compound  symmetry  case  method  remark  result
RbTlPdF3Br  Pm  -  r²SCAN  -  electron effective mass 1.40 m0
KMgCuS2  P2/c  -  HISS  without LO-TO splitting  highest phonon wavenumber at q = 0 (without LO–TO splitting) 417 1/cm
GeSn2  P3m1  +4.5% uniaxial strain along [0001]  MS-PBEl  -  theoretical band gap 0.00 eV
PtCu3  Cmmm  -  EAM (force field)  doubtful: it relaxed to a cell whose proportions differ from the given one's by over 8%  minimum optical phonon frequency ω_min at the Γ point (imaginary modes negative) 84.67 1/cm
Pt3Cd2  P-3m1  -  LDA  -  enthalpy of formation -0.15 eV atom⁻¹
K6OTe2  Fm-3m  -  HSE06  -  enthalpy of formation -1.08 eV atom⁻¹
MnFe2ZnN  P4/mmm  -1% biaxial strain in the (110) plane  r2SCAN+rVV10  -  magnetization M 1.61 μB per atom
Al5N2P3  Imm2  -  HSE06  -  minimum optical phonon frequency ω_min at the Γ point (imaginary modes negative) 127.3 1/cm